ZnSnSSe (P63mc), +0.5% biaxial strain in the (0001) plane
functional: rev-vdW-DF2
harmonic average of the effective mass of holes over crystal directions: 0.572 mₑ
strain energy per atom: 0.260 meV/atom
average of the two in-plane principal stresses (tension taken as positive): 0.405 GPa

Al6InP2As5 (Imm2)
functional: DFT-PBEsol
harmonic average of the effective mass of holes over crystal directions: 0.273 mₑ

Mg2BeCd3Te6 (magnesium beryllium cadmium telluride) (P3m1)
functional: GLLB-SC
harmonic average of the effective mass of holes over crystal directions: 0.351 mₑ

ZnWO4 (P2/c)
functional: DFT-PBEsol
remark: doubtful
harmonic average of the effective mass of holes over crystal directions: 1.069 mₑ

Ga4CO4 (Cmc21), constrained to the Al4CO4 lattice
functional: TPSS
remark: doubtful
harmonic average of the effective mass of holes over crystal directions: 0.843 mₑ

Cu2TiSe2Te (Imm2)
functional: DFT (LDA)
harmonic average of the effective mass of holes over crystal directions: 0.601 mₑ

CSe2 (P42/mnm)
functional: HISS
remark: doubtful
harmonic average of the effective mass of holes over crystal directions: 0.925 mₑ

LiHg2AlSe4 (I-4)
functional: DFT-PBEsol
harmonic average of the effective mass of holes over crystal directions: 0.320 mₑ
G_H: 15.35 GPa
aggregate Young's modulus Y (VRH): 41.29 GPa
stiffness matrix element C11: 56.73 GPa
stiffness matrix element C12: 39.21 GPa

β-TaNO (P21/c), at 5 GPa
functional: r2SCAN+SOC
remark: doubtful
harmonic average of the effective mass of holes over crystal directions: 1.227 mₑ

C4HN5 (P21/c), +0.8% (010) biaxial strain
functional: rVV10
harmonic average of the effective mass of holes over crystal directions: 5.541 mₑ
strain energy per atom: 0.198 meV/atom
average of the two in-plane principal stresses (tension taken as positive): 0.324 GPa

KLi2ICl2 (I-42m), constrained to the Li2TlICl2 lattice
functional: hybrid DFT (HSE06)
remark: doubtful
harmonic average of the effective mass of holes over crystal directions: 2.203 mₑ

BiSbTe3, sheet
functional: r2SCAN+rVV10
harmonic average of the effective mass of holes over crystal directions: 0.462 mₑ

C4H20Cl6Ir2O6 (P-1)
functional: r2SCAN+D3(BJ)
remark: doubtful
harmonic average of the effective mass of holes over crystal directions: 8.221 mₑ

TiSSe4O12 (P-1)
functional: DFT-PBEsol
harmonic average of the effective mass of holes over crystal directions: 1.175 mₑ

AlIn2P2As (P3m1), +1.6% (0001) biaxial strain
functional: LAK
harmonic average of the effective mass of holes over crystal directions: 0.259 mₑ

HfZrTiO6 (hafnium zirconium titanium oxide) (I4mm)
functional: DFT-PBEsol
remark: doubtful
harmonic average of the effective mass of holes over crystal directions: 0.645 mₑ

Ga2Al3As4Sb (Imm2)
functional: TASK
harmonic average of the effective mass of holes over crystal directions: 0.251 mₑ

ZrPb2O2Se2 (I4/mmm)
functional: r2SCAN+SOC
harmonic average of the effective mass of holes over crystal directions: 0.252 mₑ

GaYB2O6 (R-3)
functional: DFT (r2SCAN)
harmonic average of the effective mass of holes over crystal directions: 2.191 mₑ
G_H: 79.87 GPa
aggregate Young's modulus Y (VRH): 208.5 GPa
stiffness matrix element C11: 352.6 GPa
stiffness matrix element C12: 138.7 GPa

C4H6N6O3 (C2/c)
functional: TASK
remark: doubtful
harmonic average of the effective mass of holes over crystal directions: 4.495 mₑ

CuYSTe (P21/c), [010]–[100] shear strain: +0.75%
functional: DFT-PBEsol
harmonic average of the effective mass of holes over crystal directions: 0.422 mₑ
strain energy per atom: 0.144 meV/atom
shear stress: 0.297 GPa

SiO2 (P21)
functional: hybrid DFT (HSE06)
remark: doubtful
harmonic average of the effective mass of holes over crystal directions: 2.136 mₑ

Bi3SbV4O16 (P2), (100) biaxial strain, ε_∥ = +1.6%, ε_⊥ = 0
functional: DFT-PBEsol
remark: doubtful
harmonic average of the effective mass of holes over crystal directions: 1.313 mₑ

Si2H7NS (Cc), (001) biaxial strain, ε_∥ = +1.5%, ε_⊥ = 0
functional: r2SCAN+rVV10
remark: doubtful
harmonic average of the effective mass of holes over crystal directions: 1.882 mₑ

C12H32N2Se9 (C2)
functional: DFT (LDA)
remark: doubtful
harmonic average of the effective mass of holes over crystal directions: 2.998 mₑ

Ag2HfSe3 (silver hafnium selenide) (C2/m), at 3 GPa
functional: DFT-PBEsol
harmonic average of the effective mass of holes over crystal directions: 0.603 mₑ

AcCd2BiO6 (R3), -3.6% biaxial strain in the (0001) plane
functional: DFT (r2SCAN)
remark: doubtful
harmonic average of the effective mass of holes over crystal directions: 3.275 mₑ

Hg2PbS2Se (Cmc21)
functional: revTPSS
harmonic average of the effective mass of holes over crystal directions: 1.338 mₑ

W2Mo2S7Te (P3m1), uniaxial ε_[11-20] = +1.6%, ε_⊥ = 0
functional: rev-vdW-DF2
remark: doubtful: the gap is so narrow that the bands may be inverted
harmonic average of the effective mass of holes over crystal directions: 1.129 mₑ

C11H20N2Se3 (P1)
functional: optPBE-vdW
remark: doubtful
harmonic average of the effective mass of holes over crystal directions: 5.300 mₑ

zinc-blende InP, [001]–[110] shear strain: +6.75%
functional: DFT (r2SCAN)
harmonic average of the effective mass of holes over crystal directions: 0.173 mₑ
strain energy per atom: 16.98 meV/atom
shear stress: 3.132 GPa
lab value: unstrained InP (zincblende, F-43m): hole mass 0.6 m_e

1T-HfSe2 (P-3m1)
functional: DFT (r2SCAN)
harmonic average of the effective mass of holes over crystal directions: 0.325 mₑ